First-principles data

RPBE//rev-vdW-DF2 gives CH3 adsorbed on Ru(10-15) precovered with 1.2 chd per nm² (1.69 nm² cell, chd: 1,3-cyclohexadiene) (remark: the same calculation in rev-vdW-DF2 missed its lab check on clean surfaces; the clean surface's cell may differ in width) a change in adsorption energy from the clean surface (positive if weaker) of 0.23 eV.